## hexagonal La2O3 (P-3m1), vacancy–aluminum defect pair (V_O–Al_La), charge -2, spin 1, on the O site with 4 La at a mean 2.39 Å, about C1 symmetry, nucleus: La with 7 O at 2.31 to 2.75 Å, 8.73 Å from the atom with the most spin
hybrid DFT (HSE06) results
remark: hardly checked against measurements for such a metal; the ground state is unsure; probably depends on the cell's size; the orbital term is left out, and may be large; the isotropic part lacks core polarization
smallest-magnitude principal value of the HFC tensor A(¹³⁹La): 12.6 MHz
middle eigenvalue of the ¹³⁹La hyperfine interaction tensor (ordered by absolute value): 13.2 MHz
principal ¹³⁹La hyperfine coupling of largest magnitude: 13.5 MHz